Simulation summary

We ran r2SCAN+rVV10 on WOCl4 adsorbed on amorphous Si3N4 with 4.3 NH2 and 4.3 NH per nm² (1.16 nm² cell) (remark: includes a surface proton's move; one patch of a glass that a learned potential made; the slab has a lower form) and found that its change in the cell's dipole moment on adsorption (positive if its positive end points outward) is -1.19 e Å, its ΔE_ZPE of adsorption is 0.05 eV and its entropy change on adsorption (harmonic approximation, 250 °C, 1 bar) is -204 J/(mol K).
We ran r2SCAN+rVV10 on BCl3 adsorbed on chlorine-passivated Si0.5Ge0.5(100)-(2×1) surface with a single Cl on every dimer atom (1.22 nm² cell) (remark: one random arrangement of the alloy) and found that its change in the cell's dipole moment on adsorption (positive if its positive end points outward) is -0.03 e Å, its ΔE_ZPE of adsorption is 0.01 eV and its entropy change on adsorption (harmonic approximation, 250 °C, 1 bar) is -138 J/(mol K).
When tricarbonyl(trimethylenemethane)ruthenium adsorbed on dried a-SiO2 with strained, exposed Si sites and 1.4 free OH/nm² (1.45 nm² cell) is calculated with r2SCAN+rVV10 (remark: one patch of a glass that a learned potential made; the slab has a lower form), the change in the cell's dipole moment on adsorption (positive if its positive end points outward) is 0.13 e Å, the ΔE_ZPE of adsorption is 0.03 eV and the entropy change on adsorption (harmonic approximation, 250 °C, 1 bar) is -185 J/(mol K).
We ran r2SCAN+rVV10 on tetrakis(tert-butoxo)hafnium adsorbed on amorphous TiO2 with 4.1 OH/nm² (1.46 nm² cell) (remark: crowded by its periodic images; one patch of a glass that a learned potential made) and found that its change in the cell's dipole moment on adsorption (positive if its positive end points outward) is 0.30 e Å, its ΔE_ZPE of adsorption is 0.11 eV and its entropy change on adsorption (harmonic approximation, 250 °C, 1 bar) is -271 J/(mol K).
When SiCl4 adsorbed on amorphous Al2O3 with 7.2 OH per nm² (1.11 nm² cell) is calculated with r2SCAN+rVV10 (remark: includes a surface proton's move; one patch of a glass that a learned potential made; the slab has a lower form), the change in the cell's dipole moment on adsorption (positive if its positive end points outward) is -0.43 e Å, the ΔE_ZPE of adsorption is 0.08 eV and the entropy change on adsorption (harmonic approximation, 250 °C, 1 bar) is -171 J/(mol K).
When (dimethylamino)trimethylsilane adsorbed on clean Mo(110) (1.12 nm² cell) is calculated with r2SCAN+rVV10, the change in the cell's dipole moment on adsorption (positive if its positive end points outward) is 0.87 e Å, the change in work function upon adsorption is -1.43 eV, the ΔE_ZPE of adsorption is -0.02 eV and the entropy change on adsorption (harmonic approximation, 250 °C, 1 bar) is -201 J/(mol K).
We ran r2SCAN+rVV10 on ethanol adsorbed on clean Ru(0001) (1.01 nm² cell) and found that its change in the cell's dipole moment on adsorption (positive if its positive end points outward) is 0.52 e Å, its change in work function upon adsorption is -0.93 eV, its ΔE_ZPE of adsorption is 0.01 eV and its entropy change on adsorption (harmonic approximation, 250 °C, 1 bar) is -155 J/(mol K).
We ran r2SCAN+rVV10 on benzaldehyde adsorbed on clean Cu(111) (0.88 nm² cell) and found that its change in the cell's dipole moment on adsorption (positive if its positive end points outward) is 0.49 e Å, its change in work function upon adsorption is -0.99 eV, its ΔE_ZPE of adsorption is -0.07 eV and its entropy change on adsorption (harmonic approximation, 250 °C, 1 bar) is -187 J/(mol K).
We ran r2SCAN+rVV10 on MoO2Cl2 adsorbed on bare amorphous HfO2 (1.19 nm² cell) (remark: one patch of a glass that a learned potential made) and found that its change in the cell's dipole moment on adsorption (positive if its positive end points outward) is -0.33 e Å, its ΔE_ZPE of adsorption is 0.03 eV and its entropy change on adsorption (harmonic approximation, 250 °C, 1 bar) is -192 J/(mol K).
When WCl5 adsorbed on Cu2O(100) with 5.6 bridging OH/nm² (model of native copper oxide) (1.43 nm² cell) is calculated with r2SCAN+rVV10 (remark: a lower, reacted state exists; an electron probably moves on adsorption; includes a rearrangement of the surface), the change in the cell's dipole moment on adsorption (positive if its positive end points outward) is -0.93 e Å, the ΔE_ZPE of adsorption is 0.01 eV and the entropy change on adsorption (harmonic approximation, 250 °C, 1 bar) is -187 J/(mol K).
We ran r2SCAN+rVV10 on H2 adsorbed on a full inhibitor layer of acetylacetone (enol) (bound by Hacac → C5H7O2* + ½ H2; 2.7 per nm²) on bare W(110) (1.48 nm² cell) and found that its change in the cell's dipole moment on adsorption (positive if its positive end points outward) is 0.00 e Å, its change in work function upon adsorption is 0.01 eV, its ΔE_ZPE of adsorption is 0.04 eV and its entropy change on adsorption (harmonic approximation, 250 °C, 1 bar) is -64 J/(mol K).
We ran r2SCAN+rVV10 on (dimethylamino)trimethylsilane adsorbed on bare TiSi2(001) in the C54 phase (1.57 nm² cell) (remark: includes a rearrangement of the surface; the slab has a lower form) and found that its change in the cell's dipole moment on adsorption (positive if its positive end points outward) is 0.52 e Å, its change in work function upon adsorption is -0.61 eV, its ΔE_ZPE of adsorption is 0.06 eV and its entropy change on adsorption (harmonic approximation, 250 °C, 1 bar) is -213 J/(mol K).
We ran r2SCAN+rVV10 on (tert-butyl)phosphine adsorbed on bare Si(100), with buckled dimers (p(2×2)) (1.18 nm² cell) and found that its change in the cell's dipole moment on adsorption (positive if its positive end points outward) is 0.76 e Å, its ΔE_ZPE of adsorption is 0.05 eV and its entropy change on adsorption (harmonic approximation, 250 °C, 1 bar) is -174 J/(mol K).
When (benzene)(1,3-cyclohexadiene)ruthenium adsorbed on amorphous MoO3 with 4.1 OH per nm² (a model of molybdenum's native oxide) (1.46 nm² cell) is calculated with r2SCAN+rVV10 (remark: one patch of a glass that a learned potential made), the change in the cell's dipole moment on adsorption (positive if its positive end points outward) is 1.58 e Å, the ΔE_ZPE of adsorption is 0.10 eV and the entropy change on adsorption (harmonic approximation, 250 °C, 1 bar) is -199 J/(mol K).
We ran r2SCAN+rVV10 on acetic acid adsorbed on TiN(111), with a full layer of O in the places of the next N, and H on one O in three (0.93 nm² cell) and found that its change in the cell's dipole moment on adsorption (positive if its positive end points outward) is -0.01 e Å, its change in work function upon adsorption is 0.02 eV, its ΔE_ZPE of adsorption is 0.02 eV and its entropy change on adsorption (harmonic approximation, 250 °C, 1 bar) is -171 J/(mol K).
When SiH4 adsorbed on Ge(100)-(2×1):H with one H per dimer atom (1.28 nm² cell) is calculated with r2SCAN+rVV10, the change in the cell's dipole moment on adsorption (positive if its positive end points outward) is 0.00 e Å, the ΔE_ZPE of adsorption is 0.04 eV and the entropy change on adsorption (harmonic approximation, 250 °C, 1 bar) is -103 J/(mol K).